Computed values

| formula | system | method | on-site force constant (stiffest axis, with all other atoms held) [eV/Å²] | on-site force constant (middle axis, with all other atoms held) [eV/Å²] | on-site force constant (softest axis, with all other atoms held) [eV/Å²] |
|---|---|---|---|---|---|
| gallium mononitride | native nitrogen interstitial neighboring a boron substitutional on gallium, charge +3, Cs symmetry, atom: the defect's N, with 2 N and 1 B as neighbours | DFT-r2SCAN | 61.5 | 44.6 | 21.5 |